First-principles data

| Compound | Space group | Case | Method | Remark | Surface energy σ [J/m2] |
|---|---|---|---|---|---|
| ZnGaAlO4 | Imma | (001) surface | r2SCAN | - | 1.44 |
| Ga₂Ti₂O₇ | I4/m | (100) face | r2SCAN | may be polar | 1.04 |
| Co₆AlGe | P4/mmm | (001) face | r2SCAN | - | 2.26 |
| Zr6S | F222 | (101) surface | r2SCAN | - | 1.56 |
| Ba₂ThTe₄ | Pbam | (111) face | r2SCAN+rVV10 | - | 0.55 |
| LuCu6Ta7O22 | P2/c | (11-1) surface | r2SCAN+U | - | 1.16 |
| BaLa₃LuSi₃O₁₃ | P2₁ | (111) face | r2SCAN | perhaps lowered by a distortion | 1.17 |
| YbTa₂O₆ | Pnma | (100) face | r2SCAN | may be polar | 1.67 |
| Pt₂B | P4₂/mnm | (111) face | r2SCAN | perhaps lowered by a distortion | 1.28 |
| In₈Hf₂O₁₅ | C2/c | (101) face | r2SCAN | - | 0.59 |
| Ta₂WTc | Fm-3m | (110) face | r2SCAN | - | 3.18 |
| NiRuAl2 | P4/mmm | (111) surface, no spin | r2SCAN | - | 2.23 |
| Ca₅Sm₂Rh | C2/m | (20-1) face | PBEsol | - | 0.53 |
| CsAgCdTe₂ | Pnma | (010) face | r2SCAN+rVV10 | - | 0.38 |
| SrMo₄O₈ | P-1 | (001) face | r2SCAN | may be polar | 1.13 |
| Cs₂MgTiTe₄ | C2/c | (100) face | r2SCAN+rVV10 | - | 0.27 |
| V6IrSi | F4132 | (210) surface | r2SCAN | - | 2.97 |
| Fe₈Co₃Pt | I4/mmm | (101) face | r2SCAN | - | 2.62 |
| NiMn₃N₄ | Pm-3m | (110) face | r2SCAN | - | 1.48 |
| Ba3AlO4F | Pnma | (210) surface | r2SCAN | - | 0.70 |
| KAgTa₂Si₄O₁₄ | P2₁ | (110) face | r2SCAN | may be polar | 1.30 |
| BaPo | P63/mmc | (11-28) surface | r2SCAN+rVV10 | - | 0.50 |
| Sc8O7N | Pmmm | (010) surface | r2SCAN | - | 1.20 |
| Ga₂SiS | I-42d | (101) face | r2SCAN | - | 0.83 |
| spinel zinc ferrite | Fd-3m | (310) face | r2SCAN+U | - | 1.44 |
| Pb₂Te₇O₁₆ | C2 | (111) face | r2SCAN | - | 0.36 |
| KAg₂SbS₄ | I-42m | (101) face | r2SCAN | - | 0.23 |
| Bi₂GaO₅ | C2/c | (111) face | r2SCAN | perhaps lowered by a distortion | 0.54 |
| Mg₂RhIrIn₂ | P4₂/nnm | (210) face | LDA | perhaps lowered by a distortion | 1.50 |
| ordered Na₀.₅Li₀.₅Ca₂SbO | P2/m | (001) face | r2SCAN+rVV10 | may be polar | 1.09 |
| Ba₂PbTiO₆ | Amm2 | (110) face | r2SCAN | - | 1.06 |
| NbVN | P4/nmm | (001) face | PBEsol | - | 1.28 |